LiNa3Sb2Se6 [#12] by r2SCAN meta-GGA → Sb–Se nearest-neighbor distance 2.77 angstrom, Li–Se nearest-neighbor distance 2.79 angstrom, Na–Se nearest-neighbor distance 2.95 angstrom
ZrLaSe3 [#12] by r2SCAN+rVV10 → DOS(E_F) 0.34 per eV per atom
Y6Al7 [R-3m] by r2SCAN meta-GGA → saturation magnetization 0.049 T, spin polarization of the density of states at the Fermi level -18 %
Al2B12H12 [#202] by r2SCAN meta-GGA → enthalpy of formation -0.1 eV per atom
CdTlKGeTe4 [#23] by r2SCAN+rVV10 → rigidity modulus 13.9 GPa, Young's modulus (Y) 35.2 GPa, negative ratio of transverse to axial strain 0.26, crystal density 6.11 g/cm³, inverse volume compressibility 24.5 GPa, universal anisotropy index A^U 0.28
Mg5Ga [Cmmm] by r2SCAN meta-GGA → L* 94, CIELAB red-green coordinate a* 1, CIELAB b* 0.00, chroma (C*_ab) 1
SnPd8P2 [#12] by r2SCAN meta-GGA → unscreened free-carrier plasma energy ħω_p 4.05 eV, minimum unscreened ħω_p over polarizations 3.55 eV, lowest-energy plasmon 17.35 eV, plasmonic FOM (−Re ε/Im ε) at 633 nm 0.24, fraction of incident sunlight absorbed by an opaque specimen 40 %, luminous transmittance of a 10 nm thick film 29 %
PtFe4Hf5 [#123] by r2SCAN meta-GGA → calculated band gap E_g 0.0 eV